Calculated properties

When cubic AsB is calculated with r2SCAN, the B-projected mean phonon frequency is 637 cm⁻¹ and the As-projected mean phonon frequency is 242 cm⁻¹.
We ran r2SCAN on Co₄Se₈Sn (F-43m) and found that its Co-projected mean phonon frequency is 231 cm⁻¹, its Sn-projected mean phonon frequency is 145 cm⁻¹ and its Se-projected mean phonon frequency is 166 cm⁻¹.
We ran r2SCAN on Ag₂S₆Sc₂Ti (P-31m) and found that its Ag-projected mean phonon frequency is 57 cm⁻¹, its Sc-projected mean phonon frequency is 213 cm⁻¹, its Ti-projected mean phonon frequency is 182 cm⁻¹ and its S-projected mean phonon frequency is 238 cm⁻¹.
When BaZrO3 (R-3c) is calculated with r2SCAN, the Ba-projected mean phonon frequency is 96 cm⁻¹, the Zr-projected mean phonon frequency is 231 cm⁻¹ and the O-projected mean phonon frequency is 356 cm⁻¹.
When Cu₂MnSe₂SnTe₂ (C2) is calculated with r²SCAN+rVV10, the average phonon frequency ⟨ω⟩ is 132 cm⁻¹, the first-moment Debye temperature is 253 K, the maximum phonon gap is 8 cm⁻¹, the energy of zero-point lattice vibrations is 24.5 meV atom⁻¹ and the specific heat cv at 298 K is 0.268 J/g·K.
We ran r2SCAN on Bi₂MgPd₂Zr (I-42d) and found that its average phonon frequency ⟨ω⟩ is 133 cm⁻¹, its first-moment Debye temperature is 255 K, its maximum phonon gap is 17 cm⁻¹, its energy of zero-point lattice vibrations is 24.8 meV atom⁻¹ and its specific heat cv at 298 K is 0.193 J/g·K.
When LaNOSr (Pmma) is calculated with r2SCAN, the Sr-projected mean phonon frequency is 143 cm⁻¹, the La-projected mean phonon frequency is 131 cm⁻¹, the O-projected mean phonon frequency is 293 cm⁻¹ and the N-projected mean phonon frequency is 353 cm⁻¹.
When HoO₃V (Pnma) is calculated with r²SCAN+U, the Ho-projected mean phonon frequency is 130 cm⁻¹, the V-projected mean phonon frequency is 314 cm⁻¹ and the O-projected mean phonon frequency is 433 cm⁻¹.